## CH$_{3}$CH$_{2}$CH$_{3}$(a) → CH$_{3}$CH$_{2}$CH$_{2}$(a) + H(a) on the Si-terminated (10$\bar{1}$2) face of NbSi$_{2}$
harmonic transition-state theory on RPBE//rev-vdW-DF2 results
log10 of the backward rate constant in site⁻¹ s⁻¹ at 300 °C and unit coverages: 0.0
log10 of the reaction probability per incident gas molecule at 300 °C: -17.0

## amorphous 1:3:2 indium-gallium-zinc oxide, Ga atom (with a share of the trapped electrons; neighbours O at 1.84, 1.96 and 2.03 Å; nearest metal Zn at 2.53 Å; 1.61 Å from the defect) at an O vacancy (charge 0; the missing O was bonded to 1 In, 1 Ga and 1 Zn; nearest metals Zn at 1.5 Å, Ga at 1.6 Å, In at 2.5 Å, Ga at 3.1 Å and Ga at 3.1 Å)
HSE06 ΔSCF on r2SCAN geometries results
remark: not checked against measurements; a learned potential made the glass
ΔBE(Ga 2p) relative to the Ga mean in the defect-free film: -0.48 eV

## the reaction Al(C2H5)2(EtCp)* → Al(C2H5)(EtCp)* + C2H5* on Al/Co-terminated CoAl(110)
harmonic transition-state theory on r2SCAN+rVV10//rev-vdW-DF2 results
remark: the same calculation in rev-vdW-DF2 missed its lab check on barriers; the program warned about an electronic state; the slab's lower magnetic state isn't used
log10 of the backward rate constant in site⁻¹ s⁻¹ at 300 °C and unit coverages: 6.9

## amorphous HfO$_{2}$ with 6.7 OH/nm², reaction PH2(tBu) → C4H10P* + H* (by P-H scission, with the H going to the surface's O; PH2(tBu) = (tert-butyl)phosphine), 1.19 nm² cell
rev-vdW-DF2//r2SCAN+rVV10 results
remark: not checked against measurements; one patch of a glass that a learned potential made; other bonds change too
ΔE$_{rxn}$ (separated reactants → adsorbed products, surface annealed): -0.03 eV